When FeCoAl in P6₃/mmc is calculated with MACE-MPA-0 (machine-learned potential), the bulk modulus B is 176 GPa.
We ran r²SCAN on Y₂Au₂ZnHg₂ in P1̄ (P1̄ ordered phase, 75% dissimilar pairs) and found that its bulk modulus B is 88 GPa.
We ran GFN1-xTB (tight binding) on In₅AlP₅Bi in P3m1 and found that its bulk modulus B is 60 GPa.
When Ag7Au in C2/m (on the lattice of Ag7Cu) is calculated with SevenNet-0 (machine-learned potential), the bulk modulus B is 117 GPa.
When ordered Cd₀.₂₅Hg₀.₇₅S₀.₂₅Te₀.₇₅ in Amm2 is calculated with r²SCAN, the bulk modulus B is 43 GPa.
We ran GGA-PBEsol on Ca₂MgS₃ in P3̄m1 and found that its bulk modulus B is 67 GPa.
We ran GGA-PBEsol on PbGeTeO6 in P312 and found that its bulk modulus B is 111 GPa.
We ran r²SCAN on Sr2PtAuGa12 in I4/mmm (on the lattice of Sr2PtAuAl12) and found that its bulk modulus B is 62 GPa.
We ran MACE-MPA-0 (machine-learned potential) on KRbLa2O4 in P-6m2 and found that its bulk modulus B is 63 GPa.
We ran HSE on CsBaP in P4/nmm and found that its bulk modulus B is 16 GPa.
We ran r²SCAN on NbMoInC in P3̄m1 and found that its bulk modulus B is 172 GPa.
We ran PET-OMat-S (machine-learned potential) on RuGe₂ in C2/m and found that its bulk modulus B is 141 GPa.
When Sc₂Cu in I4/mmm is calculated with PET-OMat-S (machine-learned potential), the bulk modulus B is 65 GPa.
We ran PET-MAD-S 1.6 (machine-learned potential) on La3Sc3P2As3Sb in Cm and found that its bulk modulus B is 60 GPa.
When HfNi2Zn in P4/mmm is calculated with PET-OMat-S (machine-learned potential), the bulk modulus B is 138 GPa.
When MgIn₂ in I4/mmm is calculated with GGA-PBEsol, the bulk modulus B is 45 GPa.
We ran SevenNet-0 (machine-learned potential) on Co₂Cu₅Ni₅ in C2/m and found that its bulk modulus B is 181 GPa.
When Ba₆NiAg in P3̄1c is calculated with GGA-PBEsol, the bulk modulus B is 13 GPa.
We ran PET-OMat-S (machine-learned potential) on HgCd₅S₂Te₄ in P3m1 and found that its bulk modulus B is 38 GPa.
When Ti₂V₃Rh in R3̄m is calculated with HSE, the bulk modulus B is 198 GPa.
We ran EAM (force field) on MgPt₂ in Pnma and found that its bulk modulus B is 149 GPa.
When Ga₆P₂AsSb₃ in P3m1 (at the lattice parameters of Al₆P₂AsSb₃) is calculated with SevenNet-l3i5 (machine-learned potential), the bulk modulus B is 48 GPa.
We ran r²SCAN on Co₄Ga₃Sn in R3̄m and found that its bulk modulus B is 170 GPa.
When Hf2FeCo6 in C2/m is calculated with PET-OMat-S (machine-learned potential), the bulk modulus B is 156 GPa.